Compound	Symmetry	Theory	Result
Zn₃Pt₂Pd₃	No. 71	DFT (r2SCAN)	calculated band gap including spin-orbit coupling 0.00 eV
InBa₈	No. 139	DFT (r2SCAN)	nearest-neighbour Ba–In distance 3.79 Å; shortest Ba–Ba bond length 4.17 Å
Al₂Pt₈Sb	No. 12	DFT (r2SCAN)	D(EF) with spin-orbit interaction 0.49 per eV per atom
Hf₂ScGe₂	No. 127	DFT (r2SCAN)	absolute local spin moment on Sc including SOC 0.00 μ_B; net spin moment with SOC 0.00 μB per formula unit
Gd3Os2O10	P-1	DFT (r2SCAN)	average QTAIM charge of Gd 2.23 e; average QTAIM charge of Os 2.32 e; average QTAIM charge of O -1.13 e
FePS	Pmn21	DFT (r2SCAN)	elastic modulus c11 213 GPa; elastic modulus c12 109 GPa; elastic modulus c13 35.2 GPa; elastic modulus c22 347 GPa; elastic modulus c23 58.2 GPa; elastic modulus c33 413 GPa
BaGeO₃	No. 189	DFT (r2SCAN)	unsigned quadrupole coupling constant (QCC) of Ge 66.7 MHz; highest Ge NQR frequency 11.0 MHz
Ba2NiN2	I4/mmm	DFT (r2SCAN)	electron mass m* in the basal (ab) plane 0.44 m₀; c-axis electron effective mass 0.82 m₀
La6PdAg	I4/mmm	DFT (r2SCAN)	elastic modulus c11 49.9 GPa; elastic modulus c12 30.4 GPa; elastic modulus c13 26.6 GPa; elastic modulus c33 49.1 GPa; elastic modulus c44 19.4 GPa; elastic modulus c66 21.9 GPa
Au₄AgMg	No. 12	DFT (r2SCAN)	ε2 at 0.5 eV excluding the intraband (Drude) term 42; ε2 at 0.75 eV excluding the intraband (Drude) term 25; ε2 at 1 eV excluding the intraband (Drude) term 25; ε2 at 1.25 eV excluding the intraband (Drude) term 19; ε2 at 1.5 eV excluding the intraband (Drude) term 13; ε2 at 2 eV excluding the intraband (Drude) term 6.0
AuCu₆Ni₂	No. 166	DFT (r2SCAN)	nickel 3d density of states at the Fermi energy per eV per nickel atom 0.83; copper 3d density of states at the Fermi energy per eV per copper atom 0.11; gold 5d density of states at the Fermi energy per eV per gold atom 0.076
K2Cu5Te5	Cmcm	r2SCAN+rVV10	mean atomic volume 25.1 Å³/atom